## monoclinic zirconia (P2_1/c), F substituting for O paired with Ga substituting for Zr (FO–GaZr), charge +1, spin 1/2, on the O site with 3 Zr at a mean 2.09 Å, about C1 symmetry, nucleus: Zr with 7 O at 2.04 to 2.33 Å, 2.33 Å from the atom with the most spin
DD-PBE0 on HSE06 geometries results
remark: a lower, rearranged state exists; the isotropic part is numerically unsure by about 3 MHz; the isotropic part lacks core polarization
⁹¹Zr isotropic hyperfine coupling constant: 6.55 MHz